First-principles data

At the r2SCAN+rVV10 level, a vacuum-separated Hf0.5Zr0.5O2 (110) slab containing 8 cation planes and constructed from the non-centrosymmetric orthorhombic structure (space group Pca2_1) (polar axis c, Hf and Zr in alternate planes, with 2 H2O taken up on each face per 37 Å² cell) (remark: not checked against measurements; sensitive to the arrangement of H) shows a magnitude of the difference between its faces' vacuum levels of 0.13 eV and a change in ionisation energy from the bare film (from the bulk band edge, mean of both faces) of 0.59 eV.
According to r2SCAN on r2SCAN+rVV10 geometries, a vacuum-separated HfO2 (110) slab containing 8 cation planes and constructed from the non-centrosymmetric orthorhombic structure (space group Pca2_1) (polar axis c, with 3 HF taken up on each face per 36 Å² cell) (remark: not checked against measurements; sensitive to the arrangement of H) has a magnitude of the difference between its faces' vacuum levels of 0.00 eV.
At the r2SCAN+rVV10 level, an m-ZrO2 (-111) slab in vacuum (P21/c, 5 cation layers) (with 4 HF taken up on each face per 44 Å² cell) (remark: not checked against measurements; sensitive to the arrangement of H) shows a magnitude of the difference between its faces' vacuum levels of 0.00 eV and a change in ionisation energy from the bare film (from the bulk band edge, mean of both faces) of -0.42 eV.
At the r2SCAN+rVV10 level, a free-standing (001)-cut membrane of rutile-structured TiO2 (P42/mnm) comprising 10 cationic layers (2×2 cell, with 12 H2O taken up on each face per 84 Å² cell) (remark: not checked against measurements; some molecules are loosely bound and turn easily; sensitive to the arrangement of H) shows a magnitude of the difference between its faces' vacuum levels of 0.03 eV.
At the r2SCAN+rVV10 level, an isolated slab of 6 cation layers cut parallel to the (001) plane of β-Ga2O3 (space group C2/m) (indexed on a 12.2 × 3.0 × 5.8 Å cell, 2×1 cell, with 2 × (O replaced by NH) on each face per 37 Å² cell) (remark: not checked against measurements; sensitive to the arrangement of H) shows a magnitude of the difference between its faces' vacuum levels of 0.00 eV and a change in ionisation energy from the bare film (from the bulk band edge, mean of both faces) of -2.32 eV.
At the r2SCAN on r2SCAN+rVV10 geometries level, a substrate-free film with 6 layers of cations cut parallel to (001) from a theta-phase Al2O3 crystal (C2/m) (indexed on a 11.8 × 2.9 × 5.6 Å cell, 2×1 cell, with 2 HCl taken up on each face per 34 Å² cell) (remark: not checked against measurements; sensitive to the arrangement of H) shows a magnitude of the difference between its faces' vacuum levels of 0.00 eV.